First-principles data

r2SCAN on HSE06 geometries predicts that the indium–nitrogen complex (In_Zn–N_O) in zincite (zinc monoxide) (charge +1, spin 1/2, about C1 symmetry, nucleus: Zn with 3 O at 1.93 to 1.96 Å and 1 N at 2.12 Å, 2.12 Å from the atom with the most spin) (remark: the isotropic part lacks core polarization) has an isotropic part of the zinc-67 hyperfine coupling of -34.2 MHz and an axial component (A∥ − A_iso)/2 of the ⁶⁷Zn hyperfine tensor of 9.73 MHz.